First-principles data

According to r2SCAN ΔSCF on r2SCAN+rVV10 geometries, a Ru atom (bonded to 3 O of the surface) of the adsorbed product of the step O-H* + O-Ru(EtCp)* → (O)2Ru* + EtCpH (earlier: Ru(EtCp)(dmpd) binds at O-H and loses dmpd as Hdmpd; dmpd = 2,4-dimethylpentadienyl) on a-SiO₂ functionalized with OH at 4.1 groups/nm² (coverage 0.69 × 10¹⁴ cm⁻²) (remark: not checked against measurements; one small patch, and a learned potential made the glass; the surface is metastable, as it has a lower form; the product may have lower forms; about the mean of a spin-split line; functionals disagree widely; less sure for a transition metal in a compound) has an initial-state part of the Ru 3d5/2 shift (relative to Ru bonded to 10 C in gaseous Ru(EtCp)(dmpd)) of 2.46 eV.